First-principles data

compound & symmetry & functional & result \\
\hline
C8H4Br3N & P21/c & r²SCAN+rVV10 & density of states effective mass for electrons 10 m₀; effective density of states at the conduction band edge at 300 K 8e+20 per cm³; energy separation to the next conduction band 0.00 eV; effective hole mass 11 m₀; m*_DOS,h 12 m₀; VB effective density of states at 300 K 1e+21 per cm³ \\
Y3Sb5O12 & I-43m, cubic & r2SCAN & density of states effective mass for electrons 10 m₀; effective density of states at the conduction band edge at 300 K 8.2e+20 per cm³; energy separation to the next conduction band 0.00 eV; effective hole mass 6.8 m₀; m*_DOS,h 9.9 m₀; VB effective density of states at 300 K 7.8e+20 per cm³ \\
Li2(O2)Br2 & C2/m, monoclinic & r²SCAN+rVV10 & density of states effective mass for electrons 11 m₀; effective density of states at the conduction band edge at 300 K 9.6e+20 per cm³; energy of the next same-spin conduction band above the lowest conduction band 0.17 eV; effective hole mass 0.98 m₀; m*_DOS,h 8.4 m₀; VB effective density of states at 300 K 6.1e+20 per cm³ \\
Tl2(SeH)Cl & P21/m, monoclinic & r²SCAN+rVV10 & density of states effective mass for electrons 0.48 m₀; effective density of states at the conduction band edge at 300 K 8.3e+18 per cm³; energy separation to the next conduction band 0.63 eV; effective hole mass 0.55 m₀; m*_DOS,h 1.0 m₀; VB effective density of states at 300 K 2.5e+19 per cm³ \\
Fe2O(CO3)2 & C2/c, monoclinic & r²SCAN+U+rVV10 & density of states effective mass for electrons 22 m₀; effective density of states at the conduction band edge at 300 K 2.6e+21 per cm³; energy of the next same-spin conduction band above the lowest conduction band 0.00 eV; effective hole mass 6.6 m₀; m*_DOS,h 13 m₀; VB effective density of states at 300 K 1.2e+21 per cm³ \\
Cs2NaGdBr6 & Fm-3m, cubic & r²SCAN+rVV10 & density of states effective mass for electrons 26 m₀; effective density of states at the conduction band edge at 300 K 3.4e+21 per cm³; energy of the next same-spin conduction band above the lowest conduction band 0.05 eV; energy separation to the opposite-spin conduction band minimum 0.92 eV; effective hole mass 1.9 m₀; m*_DOS,h 6.7 m₀ \\
Sr2YPuO6 & P21/c, monoclinic & r2SCAN & density of states effective mass for electrons 35 m₀; effective density of states at the conduction band edge at 300 K 5.2e+21 per cm³; energy of the next same-spin conduction band above the lowest conduction band 0.00 eV; effective hole mass 6.7 m₀; m*_DOS,h 6.6 m₀; VB effective density of states at 300 K 4.3e+20 per cm³ \\
Rb3TiCl6 & C2/c, monoclinic & r²SCAN+U+rVV10 & density of states effective mass for electrons 8.7 m₀; effective density of states at the conduction band edge at 300 K 6.4e+20 per cm³; energy of the next same-spin conduction band above the lowest conduction band 0.00 eV; energy separation to the opposite-spin conduction band minimum 0.61 eV; effective hole mass 25 m₀; m*_DOS,h 7.9 m₀ \\
RbAu3Se2 & P-3m1 & r²SCAN+rVV10 & density of states effective mass for electrons 0.57 m₀; effective density of states at the conduction band edge at 300 K 1.1e+19 per cm³; energy separation to the next conduction band 1.08 eV; effective hole mass 0.48 m₀; m*_DOS,h 0.93 m₀; VB effective density of states at 300 K 2.2e+19 per cm³ \\
ordered CsBr0.25Cl0.75 & Cmmm, orthorhombic & r²SCAN+rVV10 & density of states effective mass for electrons 0.40 m₀; effective density of states at the conduction band edge at 300 K 6.5e+18 per cm³; energy separation to the next conduction band 0.30 eV; effective hole mass 5.1 m₀; m*_DOS,h 10 m₀; VB effective density of states at 300 K 8e+20 per cm³ \\
Na2PdF6 & P321 & r2SCAN & density of states effective mass for electrons 38 m₀; effective density of states at the conduction band edge at 300 K 6e+21 per cm³; energy separation to the next conduction band 0.00 eV; effective hole mass 13 m₀; m*_DOS,h 11 m₀; VB effective density of states at 300 K 9.2e+20 per cm³ \\
Na3CoSc3O8 & R-3m, rhombohedral & r²SCAN+U & density of states effective mass for electrons 1.7 m₀; effective density of states at the conduction band edge at 300 K 5.6e+19 per cm³; energy of the next same-spin conduction band above the lowest conduction band 0.22 eV; effective hole mass 3.6 m₀; m*_DOS,h 5.9 m₀; VB effective density of states at 300 K 3.6e+20 per cm³ \\
(NH4)3(HSO4)(SO4) & C2, monoclinic & r²SCAN+rVV10 & density of states effective mass for electrons 0.53 m₀; effective density of states at the conduction band edge at 300 K 9.8e+18 per cm³; energy separation to the next conduction band 1.34 eV; m*_DOS,h 21 m₀; VB effective density of states at 300 K 2.4e+21 per cm³; splitting of the top two valence bands 0.01 eV \\
NiFe3Cr2(PO4)6 & P1, triclinic & r²SCAN+U & density of states effective mass for electrons 14 m₀; effective density of states at the conduction band edge at 300 K 1.3e+21 per cm³; energy of the next same-spin conduction band above the lowest conduction band 2.41 eV; effective hole mass 32 m₀; m*_DOS,h 14 m₀; VB effective density of states at 300 K 1.4e+21 per cm³ \\
Sr3Cr2O8 & P-1, triclinic & r²SCAN+U & density of states effective mass for electrons 4.9 m₀; effective density of states at the conduction band edge at 300 K 2.7e+20 per cm³; energy of the next same-spin conduction band above the lowest conduction band 0.04 eV; energy separation to the opposite-spin conduction band minimum 0.87 eV; effective hole mass 5.9 m₀; m*_DOS,h 4.3 m₀ \\
SnNb3(PO4)6 & R3, rhombohedral & r2SCAN & density of states effective mass for electrons 5.7 m₀; effective density of states at the conduction band edge at 300 K 3.4e+20 per cm³; energy of the next same-spin conduction band above the lowest conduction band 0.03 eV; energy separation to the opposite-spin conduction band minimum 0.12 eV; effective hole mass 11 m₀; m*_DOS,h 8.6 m₀ \\